VGaO3 (R-3) was studied in r²SCAN, where its highest spin moment of any atom equals 1.629 μB.
Ag2MnSnSe4 (I-42m) (lattice fixed to that of Ag2CdSnSe4) was studied in HSE, where its highest spin moment of any atom equals 4.597 μB.
Cu2CoCrO4 (C2/m) (+1.2% biaxial strain in the (001) plane) was studied in HSE, where its highest spin moment of any atom equals 2.839 μB.
Within r²SCAN, Mg2NiO3 (P-3m1) is found to have a highest spin moment of any atom of 1.667 μB.